Q: What does SevenNet-l3i5+D3(BJ) (machine-learned potential) give for triclinic Hg7ZnSe2Te4S2 (P1, No. 1)?
A: The energy of mixing from Zn4SeTe2S and Hg4SeTe2S in the Cm structure is -2.668 meV/atom.